DFT results

According to r2SCAN+D4, ordered GaP₀.₆₂₅Sb₀.₃₇₅ (No. 146) has a theoretical energy separation between the highest filled and lowest empty states of 0.031 eV.

At the HSE level, ordered InP₀.₅As₀.₂₅Sb₀.₂₅ (No. 156) (remark: doubtful: the run may have ended in a false, metastable or unconverged electronic or spin state) shows a theoretical energy separation between the highest filled and lowest empty states of 0.043 eV.

According to DFT-LDA, the neutral Hf self-interstitial in HfVBr₆ (No. 162) (24-atom host supercell) has a theoretical energy separation between the highest filled and lowest empty states of 0.000 eV.

At the AM05 level, a Pb substitutional on As in Ag₂InAsTe₄ (No. 82) (1-in-4 replacement) shows a theoretical energy separation between the highest filled and lowest empty states of 0.000 eV.

According to optB88-vdW, neutral antisite Se on the S sublattice (site 2 of 3) in Ge₇S₃SeTe₃ (No. 1) (70-atom host supercell) has a theoretical energy separation between the highest filled and lowest empty states of 0.174 eV.

At the GGA-PBEsol level, Fe substituting for Mn (8-fold site) in VMn2Se3 (Pm) (1 in 8) shows a theoretical energy separation between the highest filled and lowest empty states of 0.000 eV.

At the DFT-LDA level, a Sb substitutional on Pb (site 2 of 2) in ordered Rb₀.₅Na₀.₅PbAs (No. 156) (1-in-8 replacement) shows a theoretical energy separation between the highest filled and lowest empty states of 0.000 eV.

According to GGA-PBEsol, In₄Al₃As₄Sb₃ (No. 160) (remark: doubtful: it relaxed to a cell whose proportions differ from the given one's by over 8%) has a theoretical energy separation between the highest filled and lowest empty states of 0.000 eV.